Computed values

## Ti4NbTc (space group C2/m)
r2SCAN meta-GGA results
enthalpy of formation: -0.2 eV atom⁻¹